Calculations on MoCl5 adsorbed on a full inhibitor layer of hexafluoroacetylacetone (enol) (bound by Hhfac → C5HO2F6* + ½ H2; 2.8 per nm²), less one molecule per cell, on clean TiN(100) surface (10 Pa gas pressure, 1.78 nm² cell) with transition-state theory on optB88-vdW//r2SCAN+rVV10 (remark: not checked against measurements; its electronic state is in doubt; with estimated vibrations) yield a log10(equilibrium coverage) of the molecularly adsorbed species at 400 °C, as a fraction of sites and with reactions neglected of 0.0.
Calculations on MoCl5 adsorbed on a full inhibitor layer of benzenethiol (bound by PhSH + NH2* → C6H5S* + NH3; 3.4 per nm²) on amorphous Si₃N₄ with 4.3 NH₂ and 4.3 NH per 100 Å² of surface (10 Pa gas pressure, 1.16 nm² cell) with transition-state theory on HSE06-D3(BJ)//r2SCAN+rVV10 (remark: not checked against measurements; one patch of a glass that a learned potential made; the slab has a lower form; with estimated vibrations) yield a log10(equilibrium coverage) of the molecularly adsorbed species at 400 °C, as a fraction of sites and with reactions neglected of -8.8.
Calculations on trichloro(cyclopentadienyl)hafnium adsorbed on a full inhibitor layer of (dimethylamino)trimethylsilane (bound by SiMe3(NMe2) + H* → SiC3H9* + C2H7N; 2.8 per nm²), less one molecule per cell, on amorphous SiO₂ with 4.1 OH per 100 Å² of surface (10 Pa gas pressure, 1.45 nm² cell) with transition-state theory on rev-vdW-DF2//r2SCAN+rVV10 (remark: not checked against measurements; one patch of a glass that a learned potential made; the slab has a lower form; with estimated vibrations) yield a log10(equilibrium coverage) of the molecularly adsorbed species at 250 °C, as a fraction of sites and with reactions neglected of -8.2.
Calculations on (2,4-dimethylpentadienyl)(ethylcyclopentadienyl)ruthenium adsorbed on a full inhibitor layer of butylphosphonic acid (bound by BuPO3H2 → PC4H10O3* + ½ H2; 5.7 per nm²), less one molecule per cell, on pristine Ru(0001) (10 Pa gas pressure, 1.57 nm² cell) with transition-state theory on r2SCAN+rVV10 (remark: not checked against measurements; the reference layer relaxed to a lower form; with estimated vibrations) yield a log10(equilibrium coverage) of the molecularly adsorbed species at 250 °C, as a fraction of sites and with reactions neglected of -10.3.
With transition-state theory on optB88-vdW//r2SCAN+rVV10, we obtain for MoCl5 adsorbed on a full inhibitor layer of diethyl disulfide (bound by Et2S2 → 2 C2H5S*; 2.7 per nm²) on pristine W(110) (10 Pa gas pressure, 1.48 nm² cell) (remark: not checked against measurements; the inhibitors move aside, over an unknown barrier; with estimated vibrations) a log10(equilibrium coverage) of the molecularly adsorbed species at 400 °C, as a fraction of sites and with reactions neglected of 0.0.
With transition-state theory on r2SCAN+rVV10, we obtain for HfCl4 adsorbed on Si(100)-(2×1):H with one H per dimer atom (10 Pa gas pressure, 1.18 nm² cell) (remark: not checked against measurements) a log10(equilibrium coverage) of the molecularly adsorbed species at 250 °C, as a fraction of sites and with reactions neglected of -8.8.
With transition-state theory on rev-vdW-DF2//r2SCAN+rVV10, we obtain for tetrakis(dimethylamido)molybdenum adsorbed on a full inhibitor layer of butanethiol (bound by BuSH → C4H9S* + ½ H2; 5.9 per nm²) on bare Mo(110) (1.54 nm² cell, gas at 10 Pa) (remark: not checked against measurements; with estimated vibrations) a log10(equilibrium coverage) of the molecularly adsorbed species at 250 °C, as a fraction of sites and with reactions neglected of -11.6.
With transition-state theory on HSE06-D3(BJ)//r2SCAN+rVV10, we obtain for bis(ethylbenzene)molybdenum adsorbed on a full inhibitor layer of butylphosphonic acid (bound by BuPO3H2 + OH* → PC4H10O3* + H2O; 5.4 per nm²) on amorphous Al₂O₃ with 7.2 OH per 100 Å² of surface (10 Pa gas pressure, 1.11 nm² cell) (remark: not checked against measurements; crowded by its periodic images; one patch of a glass that a learned potential made; the reference layer relaxed to a lower form; the slab has a lower form; with estimated vibrations) a log10(equilibrium coverage) of the molecularly adsorbed species at 250 °C, as a fraction of sites and with reactions neglected of -7.7.
Calculations on tetrakis(dimethylamido)hafnium adsorbed on a full inhibitor layer of (dimethylamino)trimethylsilane (bound by SiMe3(NMe2) + H* → SiC3H9* + C2H7N; 2.7 per nm²), less one molecule per cell, on a-WO₃ with 4.1 OH/nm² (W native oxide model) (10 Pa gas pressure, 1.46 nm² cell) with transition-state theory on HSE06-D3(BJ)//r2SCAN+rVV10 (remark: not checked against measurements; one patch of a glass that a learned potential made; with estimated vibrations) yield a log10(equilibrium coverage) of the molecularly adsorbed species at 250 °C, as a fraction of sites and with reactions neglected of -7.7.
With transition-state theory on ωB97M-V//r2SCAN+rVV10, we obtain for aniline adsorbed on F-terminated amorphous HfO₂ (6.7 F nm⁻²) (10 Pa gas pressure, 1.19 nm² cell) (remark: not checked against measurements; includes a rearrangement of the surface; one patch of a glass that a learned potential made; the slab has a lower form) a log10(equilibrium coverage) of the molecularly adsorbed species at 250 °C, as a fraction of sites and with reactions neglected of -0.1.
Calculations on MoCl5 adsorbed on amorphous TiO₂ with 4.1 OH per 100 Å² of surface (10 Pa gas pressure, 1.46 nm² cell) with transition-state theory on optB88-vdW//r2SCAN+rVV10 (remark: not checked against measurements; includes a surface proton's move; one patch of a glass that a learned potential made) yield a log10(equilibrium coverage) of the molecularly adsorbed species at 250 °C, as a fraction of sites and with reactions neglected of -1.9.
With transition-state theory on r2SCAN+rVV10, we obtain for HfCl4 adsorbed on a full inhibitor layer of ethanethiol (bound by EtSH → C2H5S* + ½ H2; 6.1 per nm²), less one molecule per cell, on pristine Cu(111) (10 Pa gas pressure, 1.48 nm² cell) (remark: not checked against measurements; the inhibitors move aside, over an unknown barrier; with estimated vibrations) a log10(equilibrium coverage) of the molecularly adsorbed species at 250 °C, as a fraction of sites and with reactions neglected of -1.8.
Calculations on bis(ethylcyclopentadienyl)ruthenium adsorbed on a full inhibitor layer of acetic acid (bound by AcOH + OH* → C2H3O2* + H2O; 5.7 per nm²) on wurtzite CoO(0001) with 5.7 bridging OH per nm² (a model of cobalt's native oxide) (1.40 nm² cell, gas at 10 Pa) with transition-state theory on rev-vdW-DF2//r2SCAN+rVV10 (remark: not checked against measurements; this method nearly closes the oxide's gap; with estimated vibrations) yield a log10(equilibrium coverage) of the molecularly adsorbed species at 250 °C, as a fraction of sites and with reactions neglected of -9.9.
With transition-state theory on optB88-vdW//r2SCAN+rVV10, we obtain for bis(ethylcyclopentadienyl)ruthenium adsorbed on a full inhibitor layer of bis(dimethylamino)dimethylsilane (bound by SiMe2(NMe2)2 + H* → SiC4H12N* + C2H7N; 3.1 per nm²), less one molecule per cell, on amorphous Ta2O5 with 4.7 OH per nm² (1.27 nm² cell, gas at 10 Pa) (remark: not checked against measurements; one patch of a glass that a learned potential made; the slab has a lower form; with estimated vibrations) a log10(equilibrium coverage) of the molecularly adsorbed species at 250 °C, as a fraction of sites and with reactions neglected of -5.8.
Calculations on MoF6 adsorbed on amorphous MoO3 with 4.1 OH per nm² (a model of molybdenum's native oxide) (1.46 nm² cell, gas at 10 Pa) with transition-state theory on rev-vdW-DF2//r2SCAN+rVV10 (remark: not checked against measurements; one patch of a glass that a learned potential made) yield a log10(equilibrium coverage) of the molecularly adsorbed species at 250 °C, as a fraction of sites and with reactions neglected of -12.6.
With transition-state theory on rev-vdW-DF2//r2SCAN+rVV10, we obtain for HfCl4 adsorbed on a full inhibitor layer of (dimethylamino)trimethylsilane (bound by SiMe3(NMe2) → SiC5H14N* + ½ H2; 0.9 per nm²) on clean (010) surface of orthorhombic NiSi (Pnma, b < a and b < c) (10 Pa gas pressure, 1.13 nm² cell) (remark: not checked against measurements; the slab has a lower form; with estimated vibrations) a log10(equilibrium coverage) of the molecularly adsorbed species at 250 °C, as a fraction of sites and with reactions neglected of -1.1.
With transition-state theory on optB88-vdW//r2SCAN+rVV10, we obtain for tetrakis(dimethylamido)hafnium adsorbed on a full inhibitor layer of acetic acid (bound by AcOH → C2H3O2* + H*; 3.2 per nm²) on clean C54-TiSi₂(001) (10 Pa gas pressure, 1.57 nm² cell) (remark: not checked against measurements; the slab has a lower form; with estimated vibrations) a log10(equilibrium coverage) of the molecularly adsorbed species at 250 °C, as a fraction of sites and with reactions neglected of -5.2.
Calculations on tricarbonyl(trimethylenemethane)ruthenium adsorbed on a full inhibitor layer of aniline (bound by aniline + OH* → C6H6N* + H2O; 2.3 per nm²), less one molecule per cell, on hydroxylated monoclinic ZrO2(-111), with 4.5 bridging OH per nm² (1.33 nm² cell, gas at 10 Pa) with transition-state theory on r2SCAN+rVV10 (remark: not checked against measurements; with estimated vibrations) yield a log10(equilibrium coverage) of the molecularly adsorbed species at 250 °C, as a fraction of sites and with reactions neglected of -3.7.
With transition-state theory on optB88-vdW//r2SCAN+rVV10, we obtain for HfCl4 adsorbed on a full inhibitor layer of (dimethylamino)trimethylsilane (bound by SiMe3(NMe2) + H* → SiC3H9* + C2H7N; 2.5 per nm²) on amorphous RuO₂ film on Ru(0001) bearing 3.8 OH/nm² (model of the native oxide on Ru) (10 Pa gas pressure, 1.57 nm² cell) (remark: not checked against measurements; its electronic state is in doubt; one patch of a glass that a learned potential made; with estimated vibrations) a log10(equilibrium coverage) of the molecularly adsorbed species at 250 °C, as a fraction of sites and with reactions neglected of -8.3.